Calculated properties

| crystal | case | method | remark | result |
|---|---|---|---|---|
| tetragonal (P42/nmc) Hf0.5Zr0.5O2 with Be on 3.12% of the cation sites and compensating vacancies on 1.56% of the O sites | clamped to the polar phase's (001) plane at 0% biaxial strain, in its own lowest orientation, one quasi-random Zr16Hf15BeO63 cell | r2SCAN+rVV10 | the tetragonal cell is distorted, and is tetragonal only on average | cell volume divided by the number of cation sites 33.46 Å3; σ∥ (mean in-plane stress, tensile positive) 0.4 GPa |
| 12.5 cat% Si-doped t-ZrO2 (P42/nmc) with dopants filling, one after another, neighboring cation layers normal to the polar-phase a axis | stress-free, Zr28Si4O64 cell | r2SCAN+rVV10 | the tetragonal cell is distorted, and is tetragonal only on average | cell volume divided by the number of cation sites 33.36 Å3 |
| wurtzite Al0.67Sc0.33N with 8.33% Ca on the cation sublattice and 8.33% O on the anion sublattice | stress-free, one quasi-random Al28Sc16Ca4N44O4 cell, uniform polarization reversal through the layered hexagonal structure | r2SCAN+rVV10 | - | volume per cation at the transition state 22.83 Å3; axial ratio c/a of the saddle-point configuration 1.262; calculated bandgap (at the transition state) 1.90 eV |
| w-AlN with 25% La on the cation sublattice, ordered as complete columns parallel to c | stress-free, Al36La12N48 cell | r2SCAN+rVV10 | - | cell volume divided by the number of cation sites 24.97 Å3; ratio of lattice constants c/a 1.594; mean internal coordinate u 0.3845 |
| Ge-doped t-ZrO2 (P42/nmc, 6.25% Ge on cation sites) | clamped to the polar phase's (111) plane at +3% biaxial strain, in its own lowest orientation, one quasi-random Zr30Ge2O64 cell | r2SCAN+rVV10 | the tetragonal cell is distorted, and is tetragonal only on average | cell volume divided by the number of cation sites 34.51 Å3; σ∥ (mean in-plane stress, tensile positive) 5.1 GPa |
| polar orthorhombic Pca2_1 phase of HfO2 with 12.5% of its cations replaced by Al plane by plane in adjacent planes normal to its a axis and 3.12% of its O sites vacant for charge compensation | stress-free, Hf28Al4O62 cell, uniform polarization reversal with oxygen crossing the cation planes, through Pbcm | r2SCAN+rVV10 | - | volume per cation at the transition state 31.83 Å3; calculated bandgap (at the transition state) 3.84 eV |
| polar orthorhombic (Pca21) ZrO2 with Gd on 6.25% of the cation sites and compensating vacancies on 1.56% of the O sites | (001) film at +1% biaxial strain, one quasi-random Zr30Gd2O63 cell, lowest unconstrained path found for polarization reversal in 32 formula units | r2SCAN+rVV10 | 4f levels left out | volume per cation at the transition state 34.88 Å3; calculated bandgap (at the transition state) 4.37 eV |
| bismuth-doped HfO2 in the polar Pca2_1 phase, Bi on 6.25% of cation sites with compensating V_O on 1.56% of O sites | stress-free, one quasi-random Hf30Bi2O63 cell, lowest unconstrained path found for polarization reversal in 32 formula units | r2SCAN+rVV10 | - | volume per cation at the transition state 33.28 Å3; calculated bandgap (at the transition state) 3.01 eV |
| tetragonal (P42/nmc) phase of ZrO2 doped with Y on 6.25% of cation sites, with 1.56% of the O sites vacant for charge compensation | clamped to the polar phase's (001) plane at +1% biaxial strain, in its own lowest orientation, one quasi-random Zr30Y2O63 cell | r2SCAN+rVV10 | - | cell volume divided by the number of cation sites 34.67 Å3; σ∥ (mean in-plane stress, tensile positive) 5.6 GPa |
| layered hexagonal AlN alloyed with Zn and Ti (8.33% and 8.33% of the cation sublattice, respectively), flat layers imposed | stress-free, one quasi-random Al40Zn4Ti4N48 cell | r2SCAN+rVV10 | - | cell volume divided by the number of cation sites 19.96 Å3; ratio of lattice constants c/a 1.268 |
| wurtzite Al0.75Sc0.25N with Ca on 2.08% of the cation sites and Hf on 2.08% of the cation sites | stress-free, one quasi-random Al34Sc12HfCaN48 cell, lowest unconstrained path found for polarization reversal in 48 formula units | r2SCAN+rVV10 | - | volume per cation at the transition state 23.21 Å3; axial ratio c/a of the saddle-point configuration 1.549; calculated bandgap (at the transition state) 3.39 eV |
| ZnO (wurtzite), Ca content 4.17% of cation sites | stress-free, one quasi-random Zn46Ca2O48 cell, lowest unconstrained path found for polarization reversal in 48 formula units | r2SCAN+rVV10 | - | volume per cation at the transition state 24.25 Å3; axial ratio c/a of the saddle-point configuration 1.597; calculated bandgap (at the transition state) 1.34 eV |
| polar orthorhombic (Pca21) Hf0.5Zr0.5O2 with Ga on 6.25% of the cation sites and F on 3.12% of the anion sites | stress-free, one quasi-random Hf15Zr15Ga2O62F2 cell | r2SCAN+rVV10 | - | cell volume divided by the number of cation sites 33.44 Å3; average anion off-centring along the polar direction, relative to the fluorite sites 0.258 angstrom |
| scandium-doped ZrO2 in the polar Pca2_1 phase, Sc on 6.25% of cation sites with compensating V_O on 1.56% of O sites | clamped to the polar phase's (111) plane at -2% biaxial strain, in its own lowest orientation, one quasi-random Zr30Sc2O63 cell | r2SCAN+rVV10 | - | cell volume divided by the number of cation sites 33.15 Å3; σ∥ (mean in-plane stress, tensile positive) -7.8 GPa |
| HfO2 with the monoclinic P21/c structure and dual cation substitution by Al (6.25%) and Ta (6.25%) | clamped to the polar phase's (001) plane at 0% biaxial strain, in its own lowest orientation, one quasi-random Hf28Al2Ta2O64 cell | r2SCAN+rVV10 | - | cell volume divided by the number of cation sites 33.64 Å3; σ∥ (mean in-plane stress, tensile positive) 1.1 GPa |
| polar Pca2₁ phase of HfO2 with 3.12 cat.% Ti | stress-free, one quasi-random Hf31TiO64 cell, lowest unconstrained path found for polarization reversal in 32 formula units | r2SCAN+rVV10 | - | volume per cation at the transition state 32.68 Å3; calculated bandgap (at the transition state) 3.40 eV |
| erbium-doped HfO2, monoclinic P21/c polymorph, 6.25% cation-site substitution, 1.56% of O sites vacant as compensation | clamped to the polar phase's (001) plane at +2% biaxial strain, in its own lowest orientation, one quasi-random Hf30Er2O63 cell | r2SCAN+rVV10 | - | cell volume divided by the number of cation sites 34.81 Å3; σ∥ (mean in-plane stress, tensile positive) -0.1 GPa |
| aluminum-doped Hf0.5Zr0.5O2 in the polar Pca2_1 phase, Al on 6.25% of cation sites with compensating V_O on 1.56% of O sites | (001) film at -2% biaxial strain, one quasi-random Hf15Zr15Al2O63 cell, lowest unconstrained path found for polarization reversal in 32 formula units | r2SCAN+rVV10 | - | volume per cation at the transition state 32.35 Å3; calculated bandgap (at the transition state) 3.96 eV |
| Si-doped Pbcn HfO2 (3.12 cat.% Si) | stress-free, one quasi-random Hf31SiO64 cell | r2SCAN+rVV10 | - | cell volume divided by the number of cation sites 35.90 Å3 |
| Be-doped zincblende Al0.75Sc0.25N (6.25% cation substitution) with charge-compensating vacancies on 2.08% of the N sites | stress-free, one quasi-random Al33Sc12Be3N47 cell | r2SCAN+rVV10 | - | cell volume divided by the number of cation sites 22.25 Å3 |
| Al,F-codoped polar orthorhombic ZrO2 (Pca2₁) with Al on 3.12% of cation sites and F on 1.56% of anion sites | stress-free, one quasi-random Zr31AlO63F cell, uniform polarization reversal with oxygen crossing the cation planes, through Pbcm | r2SCAN+rVV10 | - | volume per cation at the transition state 32.91 Å3; calculated bandgap (at the transition state) 4.49 eV |
| Hf0.5Zr0.5O2 in the polar orthorhombic Pca2_1 structure with Y replacing 6.25% of the cations and O vacancies on 1.56% (compensating) and 3.12% (uncompensated) of the O sites | stress-free, one quasi-random Hf15Zr15Y2O61 cell | r2SCAN+rVV10 | - | cell volume divided by the number of cation sites 33.74 Å3; average anion off-centring along the polar direction, relative to the fluorite sites 0.276 angstrom |
| ZnO (wurtzite), Mg content 33.3% of cation sites | (0001) film at 0% biaxial strain, one quasi-random Zn32Mg16O48 cell | r2SCAN+rVV10 | - | cell volume divided by the number of cation sites 23.43 Å3; ratio of lattice constants c/a 1.593; mean internal coordinate u 0.3831; σ∥ (mean in-plane stress, tensile positive) 0.0 GPa |
| polar Pca2₁ phase of Hf0.5Zr0.5O2 with 3.12 cat.% Te | stress-free, one quasi-random Zr16Hf15TeO64 cell, uniform polarization reversal with the polar and spacer layers swapping roles | r2SCAN+rVV10 | another path to the same state is lower | volume per cation at the transition state 36.18 Å3; calculated bandgap (at the transition state) 3.69 eV |